Pb3Sr5 (I4/mmm, #139) by r²SCAN (remark: doubtful: the cell and its end members may not have kept one structure) -> energy of mixing from Sr and Pb in the Fm-3m structure -446.8 meV/atom